With DFT-r2SCAN, we obtain for ordered W0.375Mo0.625 in #38 an unscreened Drude plasma energy of 7.06 eV, a lowest plasmon energy ħω_pl of 10.85 eV, a percentage of solar radiation absorbed by an opaque slab of 35 %, a visible light transmittance of a 10 nm film of 15 %, a bandwidth of hyperbolic dispersion of 0.00 eV and a ⟨ε2^inter⟩ (800–2500 nm) of 21. Calculations on Al5Zn in #123 with DFT-r2SCAN yield an unscreened Drude plasma energy of 11.09 eV, a lowest of the three principal unscreened plasma energies of 10.39 eV, a lowest plasmon energy ħω_pl of 15.82 eV, a localised surface plasmon Q factor (−ε1/ε2) for 633 nm light of 0.97, a percentage of solar radiation absorbed by an opaque slab of 11 % and a visible light transmittance of a 10 nm film of 7 %. With DFT-r2SCAN, we obtain for L21 GaVNi2 an unscreened Drude plasma energy of 3.59 eV, a lowest plasmon energy ħω_pl of 16.46 eV, a percentage of solar radiation absorbed by an opaque slab of 45 %, a visible light transmittance of a 10 nm film of 14 % and a ⟨ε2^inter⟩ (800–2500 nm) of 29. With DFT-r2SCAN, we obtain for Ga3Ir4MgCa2 in #115 an unscreened Drude plasma energy of 3.42 eV, a lowest of the three principal unscreened plasma energies of 2.66 eV, a lowest plasmon energy ħω_pl of 14.31 eV, a localised surface plasmon Q factor (−ε1/ε2) for 633 nm light of 0.10, a percentage of solar radiation absorbed by an opaque slab of 41 % and a visible light transmittance of a 10 nm film of 23 %. Calculations on ordered SrPt2Sb1.5As0.5 in #115 with DFT-r2SCAN yield an unscreened Drude plasma energy of 4.10 eV, a lowest of the three principal unscreened plasma energies of 2.69 eV, a lowest plasmon energy ħω_pl of 14.07 eV, a localised surface plasmon Q factor (−ε1/ε2) for 633 nm light of 0.30, a percentage of solar radiation absorbed by an opaque slab of 42 % and a visible light transmittance of a 10 nm film of 40 %. Calculations on AlZn8Cu6 in #148 with DFT-r2SCAN yield an unscreened Drude plasma energy of 7.25 eV, a lowest of the three principal unscreened plasma energies of 6.92 eV, a lowest plasmon energy ħω_pl of 13.36 eV, a localised surface plasmon Q factor (−ε1/ε2) for 633 nm light of 0.77, a percentage of solar radiation absorbed by an opaque slab of 26 % and a visible light transmittance of a 10 nm film of 29 %. Calculations on LaOs2B2 in Fddd with DFT-r2SCAN yield an unscreened Drude plasma energy of 2.91 eV, a lowest of the three principal unscreened plasma energies of 2.04 eV, a lowest plasmon energy ħω_pl of 16.17 eV, a percentage of solar radiation absorbed by an opaque slab of 50 %, a visible light transmittance of a 10 nm film of 21 % and a bandwidth of hyperbolic dispersion of 0.00 eV. With r2SCAN+rVV10, we obtain for Ga2K3Sb2 in #71 an unscreened Drude plasma energy of 1.60 eV, a lowest of the three principal unscreened plasma energies of 0.40 eV, a lowest plasmon energy ħω_pl of 0.62 eV, an interband transition threshold of 1.68 eV, a photon-energy span of the clear window above the plasmon of 1.06 eV and a percentage of solar radiation absorbed by an opaque slab of 71 %. Calculations on Sn3Sc7C2 in #65 with DFT-r2SCAN yield an unscreened Drude plasma energy of 2.21 eV, a lowest plasmon energy ħω_pl of 14.57 eV, a percentage of solar radiation absorbed by an opaque slab of 53 %, a visible light transmittance of a 10 nm film of 25 %, a bandwidth of hyperbolic dispersion of 0.00 eV and a ⟨ε2^inter⟩ (800–2500 nm) of 15. With r2SCAN+rVV10, we obtain for PdNTe in #14 an unscreened Drude plasma energy of 2.87 eV, a lowest of the three principal unscreened plasma energies of 0.09 eV, a lowest plasmon energy ħω_pl of 7.65 eV, a localised surface plasmon Q factor (−ε1/ε2) for 633 nm light of 0.63, a percentage of solar radiation absorbed by an opaque slab of 54 % and a visible light transmittance of a 10 nm film of 54 %. Calculations on AgCuMgY in #216 with DFT-r2SCAN yield an unscreened Drude plasma energy of 5.49 eV, a lowest plasmon energy ħω_pl of 11.40 eV, a localised surface plasmon Q factor (−ε1/ε2) for 633 nm light of 1.5, a percentage of solar radiation absorbed by an opaque slab of 32 %, a visible light transmittance of a 10 nm film of 58 % and a ⟨ε2^inter⟩ (800–2500 nm) of 25. With DFT-r2SCAN, we obtain for FeTh2B10 in #55 an unscreened Drude plasma energy of 3.26 eV, a lowest of the three principal unscreened plasma energies of 2.76 eV, a lowest plasmon energy ħω_pl of 18.15 eV, a percentage of solar radiation absorbed by an opaque slab of 54 %, a visible light transmittance of a 10 nm film of 35 % and a bandwidth of hyperbolic dispersion of 0.00 eV.